Computed values

crystal	symmetry	system	method	remark	result
CoGa2	P4/mmm, tetragonal	(110) biaxial strain, ε = -1%	HSE	-	calculated bandgap 0.00 eV
AgCuSn2	P4/mmm, tetragonal	-	GGA-PBEsol	-	average volume per atom 19.5 A^3/atom
TiPt2S3Se3	P3m1, trigonal	-	vdW-DF3-opt2	-	electronic DOS in a window of about ±0.2 eV centered on the Fermi energy 0.181 states/eV per atom
B19 TiPd	-	-	HISS	-	min. optical phonon freq. at Γ (imag. as negative) 78.80 1/cm
Mo3S5Se	P3m1, trigonal	-	r²SCAN+D3(BJ)-ATM	-	average volume per atom 18.5 A^3/atom
InSiTe2S	C2, monoclinic	-	HSE06+D3(BJ)	-	calculated bandgap 0.96 eV
Bi3SbS4Br4	P1	-	B1WC	-	calculated bandgap 2.21 eV
Pd5Al	C2/m, monoclinic	in the unit cell of Pd5Sn	HISS	-	electronic DOS in a window of about ±0.2 eV centered on the Fermi energy 0.352 states/eV per atom
NbRu2Al	Fm-3m, cubic	(001) biaxial strain, ε = +0.5%	rev-vdW-DF2	-	min. optical phonon freq. at Γ (imag. as negative) 197.7 1/cm
Mg4RhAg	P4/mmm, tetragonal	pressure: 3 GPa	r²SCAN	-	volume change -4.117 %
Rh2Sn3Pb	Fmm2, orthorhombic	pressure: 6 GPa	GGA-PBEsol	without LO-TO splitting	ω_max(Γ) 245 1/cm
Ti3In	P4/mmm, tetragonal	-	optB88-vdW	-	electronic DOS in a window of about ±0.2 eV centered on the Fermi energy 1.760 states/eV per atom; average vF 1.869 10⁵ m/s
GaSBr	Pmn21	-	BEEF-vdW	-	G_VRH 10.70 GPa; Young's modulus (Voigt–Reuss–Hill average) 25.79 GPa; Voigt-Reuss-Hill Poisson ratio ν_VRH 0.205
Si3C	Pmn21, orthorhombic	(100) biaxial strain, ε = -1%	HSE	-	electronic DOS in a window of about ±0.2 eV centered on the Fermi energy 0.035 states/eV per atom
CuGaO2 (copper gallium oxide)	I-42d, tetragonal	-	PET-OMAD-S (machine-learned potential)	-	total-energy difference E − E_R-3m 174.3 meV/atom
VMoGe4	C2/m, monoclinic	-	PET-OMAD-S (machine-learned potential)	-	G_VRH 115.8 GPa; Young's modulus (Voigt–Reuss–Hill average) 277.6 GPa; Voigt-Reuss-Hill Poisson ratio ν_VRH 0.199; vL (polycrystal) 6.081 km s⁻¹; aggregate shear-wave velocity VS 3.728 km s⁻¹; Debye characteristic temperature from elastic data 502.1 K
Ga2Al3PSb4	R3m	+1.5% shear strain between [0001] and [11-20]	r²SCAN	without LO-TO splitting	ω_max(Γ) 419 1/cm
Sn3C	Imm2	-	GGA-PBEsol	-	average volume per atom 25.2 A^3/atom
Al3As2Sb	P3m1	at 4 GPa	B3LYP	-	calculated min. direct gap 1.742 eV
Nb3CoAl3Ga2	P-62m, hexagonal	-	GGA-PBEsol	-	E_form -0.37 eV atom⁻¹
Hf2N2Se	Immm	-	GGA-PBEsol	-	ρ 8.918 g/cc; mean NN distance 2.248 angstrom; unit-cell edge length a 3.561 angstrom; b-axis length 4.109 angstrom; c-axis length 11.81 angstrom; mean bond length between the Se site and its 4 nearest neighbours 2.751 angstrom
ordered In0.25Ga0.75P0.5Sb0.5	Pm, monoclinic	ε_[100] = -1.5%, uniaxial	HSEsol	-	energy relative to the unstrained structure 2.379 meV/atom; tension-positive uniaxial stress -2.028 GPa
Rh2PdZn3	P4/mmm	at 12 GPa	optB86b-vdW	-	average volume per atom 12.9 A^3/atom
stannite copper cadmium germanium selenide	-	under biaxial strain of -3.6% in the (001) plane, other dimensions fixed	r²SCAN	-	energy relative to the unstrained structure 29.28 meV/atom; mean in-plane stress (negative in compression) -6.131 GPa